DFT results

NbWGe2Si2 (Cm), (010) surface, 6.6 Å film | rev-vdW-DF2 | density of states within about 0.2 eV of the Fermi energy 0.546 states/eV per atom
Ca4SiGe (P4/mmm, No. 123) | PBE0@PBE | calculated band gap 1.68 eV
Zn4S3Se (P3m1) | DFT (r2SCAN) | calculated largest gap near EF 2.208 eV | calculated energy gap between occupied and unoccupied states 2.208 eV
Si5Ge3 (Cm) | GFN1-xTB (tight binding) | calculated band gap 0.32 eV
Pt2GeCO2 (Pc, No. 7) | DFT (PBEsol) (remark: doubtful) | hole effective mass mh* harmonically averaged over directions 0.621 m_e
Pd2Al3 (C2/m), neutral Al vacancy (11-fold site), under -1.5% of biaxial strain in the (11-20) plane, 30-atom cell, Al-rich | DFT (PBEsol) (remark: doubtful) | formation energy 2.51 eV
θ-TaN (P-6m2, No. 187), (11-20)-oriented surface, d_slab = 10.2 Å | DFT (PBEsol) | average nearest-neighbor distance ⟨dNN⟩ 2.154 Å | slab thickness d between the centres of the outermost atoms 8.602 Å | shortest interatomic contact 2.048 Å
Ga6Te3SeS2, V_S^{0} center in a sheet, periodic cell with 36 atoms | hybrid DFT (HSE06) (remark: doubtful) | VBM depth below vacuum 5.69 eV
As2S3 (P-1), sheet, 1 layer | PBE+D3(BJ) | calculated band gap 2.17 eV; vs measured: bulk As2S3 (amorphous): optical gap = 2.34 eV (optical absorption)
LiTi3Se6 (P-3m1), neutral Ti vacancy (site 1 of 2), 30-atom cell | rev-vdW-DF2 | density of states within about 0.4 eV of the Fermi energy 0.446 states/eV per atom
wurtzite AlN (P63mc), under -0.5% of biaxial strain in the (0001) plane | r2SCAN+rVV10 | calculated largest gap near EF 4.926 eV | calculated energy gap between occupied and unoccupied states 4.926 eV; vs measured: unstrained AlN (wurtzite, P63mc): band gap = 6.2 eV (298 K)
TaGe2Sb (R3m, No. 160), (11-20)-oriented surface, d_slab = 7.3 Å | PW91 | density of states within about 0.2 eV of the Fermi energy 0.429 states/eV per atom
Nb2O5 (Pmmn, No. 59), (0 1 0)-oriented surface, d_slab = 19.3 Å | HSE06@PBE | calculated lowest direct bandgap 3.890 eV; vs measured: bulk Nb2O5 (orthorhombic, Pbam): band gap = 3.5 eV
Ni3Pt2Fe5 (P4/mmm, No. 123) | DFT (PBEsol) | density of states within about 0.4 eV of the Fermi energy 0.851 states/eV per atom | near-EF spin polarization -42.87 % | largest single-site spin moment (m_max) 2.714 Bohr magnetons
In4Se3S (R3m, No. 160) | r2SCAN+rVV10 | V/N 28.7 Å³/atom
TaNbO5 (Cm), (010) surface, 5.8 Å film | AM05 | E_vac − E_CBM 3.64 eV